We ran HSE06 ΔSCF on r2SCAN+rVV10 geometries on an N atom (in C6H18HfN3; bonded to 2 C and Hf, and to Ga of the surface) of the adsorbed product of the step O-H* + Hf(NMe2)4 → O-Hf(NMe2)3* + HNMe2 on InGaZnO4 (amorphous, 6.9 surface OH per nm²) (coverage 0.86 per nm²) (remark: its lab check passed, but had no case like this; one small patch, and a learned potential made the glass; the surface is metastable, as it has a lower form; the product may have lower forms) and found that its N 1s XPS binding energy referred to the vacuum level of the surface before adsorption and calibrated to a single measured peak is 403.51 eV.
When non-defect O atom near the interface of a-InGaZnO4 with an a-Al2O3 overlayer (1.4 Å into the amorphous Al2O3 from interface 2, total charge +1, reaction: among the atoms of O-H, a step that breaks In-O, In-O, In-O, Zn-O, O-Al, O-H, Al-O and Al-O and forms In-O, In-O, In-O, O-Al, O-Al and O-H) is calculated with HSE06 hybrid DFT (remark: one path at one site in one model; a more direct path may be much lower; may include a change elsewhere in the stack; not checked against measurements), the forward activation energy is 1.93 eV.